formula, system, method, smallest bond length d(Al–Al) [Å], d_max(Al–Al) [Å], distance from surface Al to the bonded C atom of the adsorbate [Å]
pristine aluminum (111) substrate, "surface Al atom (bonded to 8 Al, and to C of the adsorbate; 0.2 Å above the adsorbate-free surface's top heavy atom) beside intact adsorbed HCOOH, coverage 0.91 per nm²", r2SCAN+rVV10, 2.76, 2.96, 2.09